Simulation summary

1. PbI₂/Sb₂Te₂Se bilayer: r2SCAN+rVV10 with HSE06 band edges (remark: this method failed a lab check: barrier for holes) hole barrier from the lower sheet into the upper 1.600 eV
2. tetragonal ZrO₂(100)/monoclinic Bi₂Se₃O₁₀(100) interface: r2SCAN+rVV10 with HSE06 band edges valence offset (film less substrate) 0.50 eV
3. crystalline Ti3Mo on amorphous Al2O3 with 7 O/nm² between them: r²SCAN (remark: a learned potential made the glass) work function of the parted electrode 4.104 eV, unrelaxed work of separation 2.164 J/m²
4. KTa0.75Nb0.25O3/PbZr0.5Ti0.5O3 on NdScO3(001): a dielectric-dependent hybrid + SOC hole barrier from the first layer into the second -0.858 eV, calculated first layer's gap 3.395 eV, calculated second layer's gap 3.148 eV
5. Pt(001)–BaF₂(110) (fluorite type) interface: r2SCAN+rVV10 spacing 2.25 Å
6. α-FeSi₂/Si(001) interface, with Li segregation: r²SCAN interface energy 0.94 J/m²
7. RhSi on Si(110), with segregated Ir: r2SCAN with HSE06 band edges (remark: this method failed its lab check) electron barrier 0.64 eV, hole barrier 0.48 eV
8. monoclinic TaON(100) on trigonal CaZn₂As₂(0001): r2SCAN+rVV10 work of separation 0.63 J/m², shortest distance across 2.06 Å, interface dipole 0.22 eV
9. a-Pr₂Zr₂O₇ on top of GaN: r2SCAN with hybrid band edges (remark: a learned potential made the glass; this method failed a lab check: barrier for electrons; 4f levels left out) electron barrier 1.675 eV
10. In(101)–Si-terminated RuSi(111) (caesium chloride type) interface: r2SCAN+rVV10 work of separation 1.51 J/m², work of adhesion (at most twice the metal's surface energy) 1.03 J/m², contact angle 0 degrees, spacing 2.25 Å
11. cubic PrH₂(110) deposited on orthorhombic PbO(100): r2SCAN+rVV10 with HSE06 band edges (remark: this method failed a lab check: a barrier's change between two metals on one substrate; 4f levels left out) electron barrier -0.01 eV, hole barrier 2.91 eV
12. hexagonal Ti₃Se₄(101̄0) on cubic CdSe(110): r2SCAN+rVV10 shortest distance across 2.59 Å, interface dipole -0.92 eV